Computed values

formula  space group  functional  density ρ [g/cc]  ⟨d<sub>NN</sub>⟩ [angstrom]  length of lattice vector a [angstrom]  cell length b [angstrom]  c-axis length [angstrom]  conventional-cell β [°]
In<sub>6</sub>S<sub>2</sub>Se<sub>2</sub>Te<sub>5</sub>  C2/m  r2SCAN+D3(BJ)  6.003  2.714  21.44  4.079  10.10  103.9